Task: estimate the r2SCAN molecular dynamics result for the recoil ejection of Ga(NH2) from the surface of GaN(10-10), with one NH2 on each top Ga and one H on each top N (kick along the outward normal to the group Ga(NH2) as a whole, which has 3 Ga-N bonds to the surface and whose Ga lies 2.47 Å below the highest atom, 0.99 nm² cell at 0 K, one trajectory after a recoil of 12.65 eV) (remark: may be off, as the trajectory didn't conserve energy well).
Answer: rise of the Ga(NH2) (at 144.14 fs) 3.50 Å, rise of the Ga(NH2) (at 202.39 fs) 4.00 Å and rise of the Ga(NH2) (at 263.3 fs) 4.50 Å